compound  symmetry  case  method  remark  work function [eV]
(001)-oriented BaGaPd surface  P2₁3, cubic  10.2-Å-thick slab  r2SCAN meta-GGA  -  2.78
(110)-oriented ordered Ba₀.₅Ca₁.₅Ge surface  Pmc2₁, orthorhombic  4.3-Å-thick slab  DFT (PBEsol)  doubtful  2.25
(110)-oriented Ni₄Si surface  I4/m, tetragonal  3.8-Å-thick slab  r²SCAN+rVV10  -  4.76
(101̄0)-oriented Al₄PtSi surface  R3̄m, rhombohedral  6.1-Å-thick slab  optB88-vdW  -  4.55
(110)-oriented ordered Zr₀.₈Ti₀.₂In surface  P4/mmm, tetragonal  4.4-Å-thick slab  DFT (PBEsol)  -  3.95
(101̄0)-oriented AlBa₂Pt₂ surface  R3̄m, rhombohedral  3.8-Å-thick slab  SCAN+rVV10  doubtful: the cells may differ in a second way, such as a distortion that only some of them made, so their differences needn't come from the stated change  2.43
Mo₃TaTi₂  -  (110)-oriented film, ~9 Å thick  r2SCAN meta-GGA  -  4.63
(100)-oriented GaLa₅Se₄ surface  I4/m, tetragonal  9.6-Å-thick slab  HSE06 hybrid DFT  -  2.51
Ta2WCo9  P-3m1  (0001) surface, 12.4 Å film  DFT (PBEsol)  -  5.08
MgZr  -  (001)-oriented film, t_film ≈ 10 Å, surface ∥ parent {100}_cubic  r2SCAN meta-GGA  -  3.69
(100)-oriented Pt₂ScSi₂ surface  P4/nmm, tetragonal  5.8-Å-thick slab  r2SCAN meta-GGA  -  4.58
(112̄0)-oriented AgAl₃Ni₂ surface  P3m1, trigonal  4.2-Å-thick slab  GAM  -  4.31
(110)-oriented Au₄MnY surface  P4/mmm, tetragonal  5.0-Å-thick slab  DFT (PBEsol)  -  4.08
MoNbS₄  Cm, monoclinic  two-dimensional (2D) nanosheet, 1 ML  rev-vdW-DF2  -  6.23
(110)-oriented AuPdSc₂ surface  P4/mmm, tetragonal  9.4-Å-thick slab  DFT (PBEsol)  -  3.53
(110)-oriented AgTi₂Zr₃ surface  P4/mmm, tetragonal  8.7-Å-thick slab  r2SCAN meta-GGA  -  3.89